{"formula": "Pb2SeSO6", "sg": "Pm", "case": "-2% (010) biaxial strain", "xc": "PBEsol", "lattice constant a [Å]": 4.411, "lattice constant b [Å]": 5.486, "lattice constant c [Å]": 6.311, "density [g/cm³]": 7.045, "mean distance to the nearest neighbour [Å]": 1.811, "shortest distance from Pb to its first shell of neighbours [Å]": 2.534}
{"formula": "TaNbC2", "sg": "P-6m2", "xc": "PBEsol", "formation energy [eV per atom]": -0.44}
{"formula": "Mo3VSe8", "sg": "Pmm2", "case": "shear strain of +4.5% between the [001] and [010] directions", "xc": "r²SCAN+D3(BJ)", "density of states within about 0.4 eV of the Fermi level [states/eV per atom]": 0.266, "energy relative to the unstrained cell [meV/atom]": 1.793, "shear stress [GPa]": 0.554}
{"formula": "TiTaRuCu", "sg": "P4mm", "xc": "PBE", "remark": "without LO-TO splitting", "highest zone-center phonon [cm⁻¹]": 264}
{"formula": "wurtzite zinc telluride", "sg": "P63mc", "xc": "PBE", "hole mass (harmonic mean over directions) [m_e]": 0.211, "measured": "ZnTe (zincblende, F-43m): hole mass = 0.65 m_e (300 K)"}
{"formula": "MoReS3Se", "sg": "P3m1", "case": "under uniaxial strain of -1.5% in the [1-100] direction", "xc": "PBE+D3(BJ)", "volume [Å³ per atom]": 17.4}
{"formula": "CsCd4As3", "sg": "P4/mmm", "xc": "LDA", "remark": "doubtful: the gap is so narrow that the bands may be crossed or inverted", "theoretical band gap [eV]": 0.10}
{"formula": "GaAlAsSb", "sg": "R3m", "case": "+2% biaxial strain in the (10-10) plane", "xc": "PBEsol", "remark": "without LO-TO splitting", "highest zone-center phonon [cm⁻¹]": 318}